1. chlorinated monoclinic HfO2(-111) surface at a Cl coverage of 9.2 nm⁻², reaction Hf(C2H5)3* + Cl* → Hf vacancy + HfCl(C2H5)3(g) at a top Hf atom (originally bonded to 4 O and 3 Cl), surface area of 1.31 nm² per cell: rev-vdW-DF2//r2SCAN+rVV10 (remark: not checked against measurements; includes the strain of a crowded layer; may include a rearrangement of the surface) desorption energy (E_des) of the etch product 1.30 eV
2. glassy AlF3, reaction Al(CH3)3* → Al vacancy + Al(CH3)3(g) at a top Al atom (originally bonded to 5 F), surface area of 1.39 nm² per cell: r2SCAN+rVV10 (remark: not checked against measurements; a state may be metastable; one site of one small amorphous model) desorption energy (E_des) of the etch product 2.34 eV
3. HfF4(100), reaction Hf(PMe3)* + 4 F* → Hf vacancy + HfF4(PMe3)(g) at a top Hf atom (originally bonded to 6 F), 1.52 nm² cell: r2SCAN+rVV10 (remark: not checked against measurements) desorption energy (E_des) of the etch product 4.45 eV
4. fluorinated α-Al2O3 (0001) surface with an F coverage of 10.2 nm⁻², reaction Al(NMe2)3* → Al vacancy + Al(NMe2)3(g) at a top Al atom (originally bonded to 3 F and 3 O), restructured surface, 1.37 nm² supercell: RPBE//r2SCAN+rVV10 (remark: not checked against measurements; a state may be metastable; the starting site has a lower form; the surface has many rebuilt forms, and lower ones may exist) desorption energy (E_des) of the etch product 2.59 eV
5. fluorinated (10-10) facet of wurtzite-phase ZnO carrying 11.9 F per square nanometre, reaction Zn(N2H4)* + 2 F* → Zn vacancy + ZnF2(N2H4)(g) at a top Zn atom (originally bonded to 4 F and 1 O), surface area of 1.34 nm² per cell: RPBE//r2SCAN+rVV10 (remark: not checked against measurements; the surface is metastable, as it has a lower form) desorption energy (E_des) of the etch product 1.15 eV
6. MgF2(110), reaction Mg(hfac)2* → Mg vacancy + Mg(hfac)2(g) at a top Mg atom (originally bonded to 5 F), surface area of 1.58 nm² per cell: RPBE//r2SCAN+rVV10 (remark: not checked against measurements; a state may be metastable) desorption energy (E_des) of the etch product 0.32 eV
7. In2O3(111) (bixbyite, Ia-3, fluorinated surface, 3.4 F/nm²), reaction In(Me2amd)2* + F* → In vacancy + InF(Me2amd)2(g) (Me2amd = N,N'-dimethylacetamidinate) at a top In atom (originally bonded to 3 O and 3 F), surface area of 1.78 nm² per cell: r2SCAN+rVV10 (remark: not checked against measurements; a state may be metastable) desorption energy (E_des) of the etch product 5.14 eV
8. fluorinated β-Ga2O3(010), with 11.6 F per nm², reaction Ga(acnac)* + 2 F* → Ga vacancy + GaF2(acnac)(g) (acnac = 4-iminopent-2-en-2-olate) at a top Ga atom (originally bonded to 3 F and 2 O), 1.37 nm² cell: RPBE//r2SCAN+rVV10 (remark: not checked against measurements; the surface is metastable, as it has a lower form) desorption energy (E_des) of the etch product 1.72 eV
9. LaF3(0001), reaction La(C2H5)* + 2 F* → La vacancy + LaF2(C2H5)(g) at a top La atom (originally bonded to 9 F), 1.33 nm² cell: rev-vdW-DF2//r2SCAN+rVV10 (remark: not checked against measurements) desorption energy (E_des) of the etch product 5.12 eV
10. β-ZrF4(100) surface, reaction Zr(hfac)3* + F* → Zr vacancy + ZrF(hfac)3(g) at a top Zr atom (originally bonded to 6 F), surface area of 1.54 nm² per cell: r2SCAN+rVV10 (remark: not checked against measurements; a state may be metastable; crowded by its periodic images) desorption energy (E_des) of the etch product 3.30 eV
11. GaF3(01-12) at its sixfold site, reaction Ga(CH3)3* → Ga vacancy + Ga(CH3)3(g) at a top Ga atom (originally bonded to 6 F), 2.01 nm² cell: ωB97M-V//r2SCAN+rVV10 (remark: not checked against measurements; a state may be metastable) desorption energy (E_des) of the etch product 2.84 eV
12. glassy AlOF, reaction Al(CO)* + 3 F* → Al vacancy + AlF3(CO)(g) at a top Al atom (originally bonded to 4 F and 2 O), restructured surface, 1.39 nm² supercell: HSE06-D3(BJ)//r2SCAN+rVV10 (remark: not checked against measurements; a state may be metastable; one site of one small amorphous model) desorption energy (E_des) of the etch product 4.55 eV
13. NiCl2(10-14), reaction Ni(PMe3)2* + 2 Cl* → Ni vacancy + NiCl2(PMe3)2(g) at a top Ni atom (originally bonded to 5 Cl), surface area of 1.44 nm² per cell: r2SCAN+rVV10 (remark: not checked against measurements; another spin state is close in energy) desorption energy (E_des) of the etch product 2.05 eV
14. amorphous ZrF4, reaction Zr(acac)2* + 2 F* → Zr vacancy + ZrF2(acac)2(g) at a top Zr atom (originally bonded to 6 F), 1.39 nm² cell: RPBE//r2SCAN+rVV10 (remark: not checked against measurements; a state may be metastable; crowded by its periodic images; one site of one small amorphous model) desorption energy (E_des) of the etch product 0.28 eV
15. bare rutile SnO2(110), reaction Sn(CH3COO)4* + 4 H* (on O) → Sn vacancy holding 4 H + Sn(CH3COO)4(g) at a top Sn atom (originally bonded to 5 O), 1.29 nm² cell: HSE06-D3(BJ)//r2SCAN+rVV10 (remark: not checked against measurements; a state may be metastable; crowded by its periodic images; sensitive to the slab's thickness) desorption energy (E_des) of the etch product 3.56 eV
16. CoCl2(10-14), reaction Co(DME)* + 2 Cl* → Co vacancy + CoCl2(DME)(g) (DME = 1,2-dimethoxyethane) at a top Co atom (originally bonded to 5 Cl), surface area of 1.49 nm² per cell: ωB97M-V//r2SCAN+rVV10 (remark: not checked against measurements) desorption energy (E_des) of the etch product 2.81 eV